[rSCAN] TiRu2In in Fm-3m (remark: doubtful: it includes the strain energy of another functional's geometry): E_form = -0.43 eV atom⁻¹
[MACE-MPA-0 (machine-learned potential)] LaBiAl2O6 in I4mm: E_form = -2.83 eV atom⁻¹
[r2SCAN] RbLuTe2 in P63/mmc: E_form = -1.58 eV atom⁻¹
[WC] A15 Zr3Au in Pm-3n (remark: doubtful: it includes the strain energy of another functional's geometry): E_form = -0.40 eV atom⁻¹
[PBEsol] KNaIn2I2Br2 in P2/m: E_form = -1.10 eV atom⁻¹
[PBEsol] Cu6TaVS8 in P-4m2: E_form = -0.64 eV atom⁻¹
[r2SCAN] Cs4Na4PoTe3 in I4mm: E_form = -1.21 eV atom⁻¹
[r2SCAN] AgInGeTe2S2 in C2: E_form = -0.36 eV atom⁻¹
[SCAN] B2CS in I-42d (remark: doubtful: it includes the strain energy of another functional's geometry): E_form = -0.28 eV atom⁻¹
[optB88-vdW] TaHfMoRh in P4mm: E_form = -0.47 eV atom⁻¹
[r2SCAN] Y3Rh2Ag in P4/mmm: E_form = -0.71 eV atom⁻¹
[PET-OMAD-S (machine-learned potential)] Ru3Mo3Al2 in R32: E_form = -0.17 eV atom⁻¹
[vdW-DF3-opt1] La3Y3Mg2InAl3 in Imm2 (remark: doubtful: it includes the strain energy of another functional's geometry): E_form = -0.34 eV atom⁻¹
[HSE06] WNi2Al in P63/mmc (remark: doubtful: it includes the strain energy of another functional's geometry): E_form = -0.10 eV atom⁻¹
[PBEsol] SrGe2 (strontium digermanide) in R-3m: E_form = -0.50 eV atom⁻¹
[HSE06] La2AlSi in Amm2 (remark: doubtful: it includes the strain energy of another functional's geometry): E_form = -0.70 eV atom⁻¹
[PBEsol] W2IrNi in Pmm2: E_form = -0.14 eV atom⁻¹
[vdW-DF2] SiGe5N8 in Cc (remark: doubtful: it includes the strain energy of another functional's geometry): E_form = -0.01 eV atom⁻¹
[PBEsol] SrMgSi3 in I-4m2: E_form = -0.20 eV atom⁻¹
[r2SCAN] LiCa4Ga3N6 in Im-3m: E_form = -0.47 eV atom⁻¹
[HSE06] Mg3ZnO4 in P4/nmm: E_form = -2.50 eV atom⁻¹
[OFR2] Sn3Se2I2 in C2/m: E_form = -0.52 eV atom⁻¹
[WC] AgGaSeTe in Cc (remark: doubtful: it includes the strain energy of another functional's geometry): E_form = -0.30 eV atom⁻¹
[r2SCAN] Cu4In3AuSn4 in I-42m: E_form = -0.01 eV atom⁻¹
[MS2] Cd3Se2Te in Imm2 (remark: doubtful: it includes the strain energy of another functional's geometry): E_form = -0.51 eV atom⁻¹
[LDA] Pb3MgS2Se2 in R3m: E_form = -0.85 eV atom⁻¹
[HSE06] Na2NiZnO4 in P2/m: E_form = -1.24 eV atom⁻¹
[HSE06] VW2NbSi8 in P4/mmm: E_form = -0.42 eV atom⁻¹
[PBEsol] SrMgAl2Ge2 in P-3m1: E_form = -0.31 eV atom⁻¹
[r2SCAN+SOC] Y2S in P63mc: E_form = -1.52 eV atom⁻¹
[PET-OMat-S+D3(BJ) (machine-learned potential)] AsTeBr in P63mc: E_form = -0.36 eV atom⁻¹
[PBEsol] HgAl2Se4 in P-42m: E_form = -0.65 eV atom⁻¹